First-principles data

Calculations on the Nb_Hf-F_O complex in monoclinic HfO2 (charge 0, spin 1, on the O site with 3 Hf at a mean 2.08 Å, about C1 symmetry, nucleus: Hf with 7 O at 2.05 to 2.26 Å, 3.35 Å from the atom with the most spin) with HSE yield an atomic spin population (Voronoi partitioning) of 0.006 electrons and a d-orbital spin population in the atom's PAW sphere of 0.005 electrons.
Calculations on F on O's site next to interstitial H in cubic Y2O3 (Ia-3) (charge -1, spin 1/2, about C1 symmetry, nucleus: F with 4 Y at 2.35 to 2.46 Å and 1 H at 2.48 Å, part of the defect, 2.35 Å from the atom with the most spin) with HSE yield an atomic spin population (Voronoi partitioning) of 0.004 electrons and a spin-up minus spin-down p occupation in the atom's PAW sphere of 0.001 electrons.
With r2SCAN on HSE06 geometries, we obtain for Zr on Si's site next to interstitial O in α-quartz SiO2 (P3221) (charge +1, spin 1/2, about C1 symmetry, nucleus: Si with 4 O at 1.60 to 1.63 Å, 4.16 Å from the atom with the most spin) an atomic spin population (Voronoi partitioning) of 0.000 electrons.
Calculations on the v_Si-S_C complex in 4H-SiC (4H polytype, charge +1, spin 3/2, on the hexagonal site of Si and the quasi-cubic site of C, about Cs symmetry, nucleus: Si with 4 C at 1.84 to 1.89 Å, 1.84 Å from the atom with the most spin) with DD-PBE0 on HSE06 geometries (remark: a state with opposed spins is lower; the ground state is unsure) yield an atomic spin population (Voronoi partitioning) of 0.011 electrons.
With DD-PBE0 on HSE06 geometries, we obtain for a Ga_Ge center in rutile GeO2 (P42/mnm) (charge 0, spin 1/2, about Cs symmetry, nucleus: Ge with 6 O at 1.83 to 2.00 Å, 2.0 Å from the atom with the most spin) an atomic spin population (Voronoi partitioning) of -0.008 electrons.
Calculations on the F_i-Cl_O complex in monoclinic ZrO2 (P21/c) (charge -1, spin 1/2, on the O site with 3 Zr at a mean 2.09 Å, about C1 symmetry, nucleus: Cl with 4 Zr at 2.48 to 2.85 Å, 5 O at 2.54 to 2.82 Å and 1 F at 2.55 Å, part of the defect, 2.48 Å from the atom with the most spin) with r2SCAN on HSE06 geometries yield an atomic spin population (Voronoi partitioning) of 0.015 electrons.
Calculations on a Ti_La center in hexagonal La2O3 (P-3m1) (charge +2, spin 1/2, about Cs symmetry, nucleus: La with 7 O at 2.31 to 2.69 Å, 2.67 Å from the atom with the most spin) with HSE yield an atomic spin population (Voronoi partitioning) of 0.012 electrons, a net s-electron spin within the atom's projector augmented-wave sphere of 0.001 electrons, a spin-up minus spin-down p occupation in the atom's PAW sphere of 0.010 electrons, a d-orbital spin population in the atom's PAW sphere of -0.002 electrons and a Nf↑ − Nf↓ in the atom's PAW sphere of 0.003 electrons.
With DD-PBE0 on HSE06 geometries, we obtain for the Zr_Al-Ti_Al complex in AlN (charge -1, spin 1/2, about Cs symmetry, nucleus: Zr with 5 N at 2.09 to 2.59 Å, part of the defect and with the most spin) (remark: the ground state is unsure) an atomic spin population (Voronoi partitioning) of 0.420 electrons.
With r2SCAN on HSE06 geometries, we obtain for a Hg_Si center in zinc-blende Si0.5Ge0.5 (F-43m) (an ordered alloy, charge -1, spin 1/2, about Cs symmetry, nucleus: Si with 4 Ge at 2.38 to 2.41 Å, 6.2 Å from the atom with the most spin) (remark: sensitive to the k-mesh) an atomic spin population (Voronoi partitioning) of 0.022 electrons.
With PBEsol on HSE06 geometries, we obtain for a Ca_Sn center in rutile SnO2 (P42/mnm) (charge -1, spin 1/2, about Cs symmetry, nucleus: Sn with 6 O at 1.99 to 2.08 Å, 4.77 Å from the atom with the most spin) an atomic spin population (Voronoi partitioning) of -0.001 electrons.
Calculations on Au on Ga's site in InGaZnO4 (P2/m) (Ga and Zn ordered in rows, charge -1, spin 1/2, about Cs symmetry, nucleus: Au with 5 O at 2.07 to 2.35 Å, part of the defect and with the most spin) with DD-PBE0 on HSE06 geometries yield an atomic spin population (Voronoi partitioning) of 0.540 electrons.
With HSE, we obtain for the v_Si-Ti_Hf complex in zircon-type HfSiO4 (charge -3, spin 1/2, about Cs symmetry, nucleus: Hf with 8 O at 1.97 to 2.40 Å, 2.12 Å from the atom with the most spin) an atomic spin population (Voronoi partitioning) of -0.006 electrons and a d-orbital spin population in the atom's PAW sphere of -0.007 electrons.
Calculations on an Au_Ga center in GaAs (charge 0, spin 1, about C3v symmetry, nucleus: As with 3 Ga at 2.43 to 2.46 Å and 1 Au at 2.53 Å, 2.53 Å from the atom with the most spin, mean of 3 alike) with HSE (remark: the ground state is unsure; sensitive to the k-mesh) yield an atomic spin population (Voronoi partitioning) of 0.272 electrons, a net s-electron spin within the atom's projector augmented-wave sphere of 0.008 electrons, a spin-up minus spin-down p occupation in the atom's PAW sphere of 0.146 electrons and a d-orbital spin population in the atom's PAW sphere of 0.001 electrons.
Calculations on the Te_P-Si_Ga complex in GaP (charge +1, spin 1/2, about C3v symmetry, nucleus: Ga with 4 P at 2.36 to 2.37 Å, 7.74 Å from the atom with the most spin, mean of 6 alike) with r2SCAN on HSE06 geometries (remark: this charge is never the stable one) yield an atomic spin population (Voronoi partitioning) of 0.003 electrons.
With r2SCAN on HSE06 geometries, we obtain for the S_Si-In_Si complex in Si (charge 0, spin 1/2, about C3v symmetry, nucleus: Si with 3 Si at 2.34 to 2.35 Å and 1 S at 2.39 Å, with the most spin, mean of 3 alike) (remark: probably depends on the cell's size) an atomic spin population (Voronoi partitioning) of 0.120 electrons.
Calculations on the Y_Hf-N_O complex in ordered Hf0.5Zr0.5O2 (Pc) (polar orthorhombic phase, Hf and Zr in alternate (001) planes, charge +3, spin 1/2, on the O site with 2 Hf and 1 Zr at a mean 2.11 Å, about C1 symmetry, nucleus: Y with 7 O at 2.09 to 2.77 Å and 1 N at 2.34 Å, part of the defect, 2.34 Å from the atom with the most spin) with PBEsol on HSE06 geometries yield an atomic spin population (Voronoi partitioning) of 0.025 electrons.
Calculations on a vacancy of Ge next to interstitial H in diamond-cubic Ge (Fd-3m) (at the measured lattice, charge 0, spin 1/2, about Cs symmetry, nucleus: Ge with 3 Ge at 2.46 to 2.48 Å and 1 H at 2.75 Å, with the most spin) with HSE (remark: probably depends on the cell's size; sensitive to the k-mesh) yield an atomic spin population (Voronoi partitioning) of 0.317 electrons, a net s-electron spin within the atom's projector augmented-wave sphere of 0.048 electrons, a spin-up minus spin-down p occupation in the atom's PAW sphere of 0.150 electrons and a d-orbital spin population in the atom's PAW sphere of -0.001 electrons.
With DD-PBE0 on HSE06 geometries, we obtain for a Fe_B center in BN (F-43m) (charge -1, spin 2, about D2d symmetry, nucleus: Fe with 4 N at 1.84 Å, part of the defect and with the most spin) an atomic spin population (Voronoi partitioning) of 3.323 electrons.
Calculations on an Au_Ga center in GaN (charge 0, spin 1, about Cs symmetry, nucleus: Au with 4 N at 2.12 to 2.20 Å, part of the defect and with the most spin) with HSE (remark: the ground state is unsure) yield an atomic spin population (Voronoi partitioning) of 0.627 electrons, a net s-electron spin within the atom's projector augmented-wave sphere of -0.020 electrons, a spin-up minus spin-down p occupation in the atom's PAW sphere of 0.076 electrons and a d-orbital spin population in the atom's PAW sphere of 0.527 electrons.
Calculations on the H_i-F_O complex in theta-Al2O3 (C2/m) (charge +1, spin 1/2, on the O site with 3 Al at a mean 1.83 Å, about C1 symmetry, nucleus: F with 3 Al at 1.86 to 2.13 Å, part of the defect, 2.19 Å from the atom with the most spin) with r2SCAN on HSE06 geometries (remark: this charge is never the stable one) yield an atomic spin population (Voronoi partitioning) of 0.029 electrons.